Calculated properties

LDA predicts that the (100) Hf₂Ir surface (I4/mmm) (6.5 Å thick layer) (remark: doubtful: it includes the strain energy of another functional's geometry) has a surface energy of 3.02 J/m2.
PET-MAD-S 1.6 (machine-learned potential) predicts that the (110) CsCl-type AuSc surface (14.2 Å thick layer) has a surface energy of 1.25 J/m2.
r2SCAN+D3(BJ)-ATM gives the (001) surface of LaBiO4 (C2/c) (4.1 Å film) a surface energy of 0.82 J/m2.
SevenNet-l3i5 (machine-learned potential) gives the (110) C₃HfTaV surface (I4mm) (4.4 Å thick layer) a surface energy of 1.64 J/m2.
r2SCAN+SOC gives the (100) Cl₄Cs₂F₂Ge surface (I4/mmm) (7.0 Å thick layer) (remark: doubtful: it includes the strain energy of another functional's geometry) a surface energy of 0.10 J/m2.
TM gives the (100) NbNiSi₂ surface (P4/nmm) (5.3 Å thick layer) (remark: doubtful: it includes the strain energy of another functional's geometry) a surface energy of 2.76 J/m2.
r2SCAN gives the (10-10) surface of KSrBi (P63/mmc) (15.3 Å film) a surface energy of 0.85 J/m2.
SevenNet-0 (machine-learned potential) predicts that the (101̄0) NiSiTi surface (P6̄2m) (5.2 Å thick layer) has a surface energy of 2.45 J/m2.
r2SCAN gives the (101̄0) Mn₂Rh₃Sb surface (P3̄m1) (7.5 Å thick layer) (remark: doubtful: it includes the strain energy of another functional's geometry) a surface energy of 1.81 J/m2.
PBEsol predicts that the (001) Al₂Au₈Zn surface (P1̄) (13.2 Å thick layer) has a surface energy of 1.08 J/m2.
PBEsol predicts that the (010) surface of Mg3PdAu (Cmcm) (7.9 Å film) has a surface energy of 0.75 J/m2.
LDA gives the (010) In₅N₂P₃ surface (Cm) (7.8 Å thick layer) (remark: doubtful: it includes the strain energy of another functional's geometry) a surface energy of 0.82 J/m2.
WC gives the (100) CoInTi₂ surface (C2/m) (12.3 Å thick layer) (remark: doubtful: it includes the strain energy of another functional's geometry) a surface energy of 1.93 J/m2.
PET-MAD-S 1.6+D3(BJ) (machine-learned potential) predicts that the (112̄0) In₅NP₄ surface (R3m) (4.0 Å thick layer) has a surface energy of 0.64 J/m2.
MACE-MPA-0 (machine-learned potential) gives the (110) surface of Hf3ZnO (Cmcm) (9.6 Å film) a surface energy of 1.85 J/m2.
LDA predicts that the (110) Al₄Co₃Cu surface (P4/mmm) (6.0 Å thick layer) (remark: doubtful: it includes the strain energy of another functional's geometry) has a surface energy of 2.28 J/m2.
LDA gives the (100) HKSe₃ surface (P1̄) (12.6 Å thick layer) (remark: doubtful: it includes the strain energy of another functional's geometry) a surface energy of 0.26 J/m2.
HSE06 gives the (101) anatase O₂Ti surface (3.5 Å thick layer) a surface energy of 0.45 J/m2. In experiments on O2Ti (anatase, I41/amd), the mean surface energy is 0.7 J/m².
PET-OMat-S (machine-learned potential) predicts that the (001) surface of AgAsS (Pnma) (5.9 Å film) has a surface energy of 0.66 J/m2.
PBEsol+D3(BJ) predicts that the (010) surface of K2HSBr (P21/m) (14.4 Å film) (remark: doubtful: it includes the strain energy of another functional's geometry) has a surface energy of 0.34 J/m2.
PET-OMat-S (machine-learned potential) gives the (110) surface of YbIr (Pm-3m) (6.9 Å film) a surface energy of 1.42 J/m2.
r2SCAN predicts that the (111) BCo₆Ti₂ surface (Fm3̄m) (12.5 Å thick layer) (remark: doubtful) has a surface energy of 2.67 J/m2.
SevenNet-l3i5 (machine-learned potential) gives the (101) Al₂BaPt₂ surface (I4/mmm) (8.0 Å thick layer) a surface energy of 0.74 J/m2.
r2SCAN+SOC predicts that the (101̄0) Mo₃Sb₂V₃ surface (R32) (10.1 Å thick layer) (remark: doubtful: it includes the strain energy of another functional's geometry) has a surface energy of 2.12 J/m2.
MACE-MPA-0 (machine-learned potential) predicts that the (100) GeIrPd surface (P4/nmm) (7.7 Å thick layer) has a surface energy of 1.50 J/m2.
vdW-DF3-opt1 predicts that the (110) Cu₂Ge₃Sr₃ surface (Cmcm) (7.9 Å thick layer) (remark: doubtful: it includes the strain energy of another functional's geometry) has a surface energy of 0.99 J/m2.
r2SCAN gives the (110) surface of InGaAs2 (Amm2) (8.7 Å film) (remark: doubtful: it includes the strain energy of another functional's geometry) a surface energy of 0.36 J/m2.
r2SCAN predicts that the (001) NiSiSr surface (P2₁3) (9.4 Å thick layer) has a surface energy of 1.21 J/m2.
PET-OMAD-S (machine-learned potential) predicts that the (101̄0) In₆LaY₂ surface (P6/mmm) (14.7 Å thick layer) has a surface energy of 0.68 J/m2.
HSE06 gives the (110) PPd₄ surface (I4₁/a) (3.6 Å thick layer) (remark: doubtful: it includes the strain energy of another functional's geometry) a surface energy of 1.21 J/m2.
r2SCAN predicts that the (010) GaInN₅Sc₃ surface (Imm2) (6.8 Å thick layer) has a surface energy of 1.12 J/m2.
HSE06 gives the (010) Cd₃S₂Te surface (Imm2) (6.4 Å thick layer) a surface energy of 0.41 J/m2.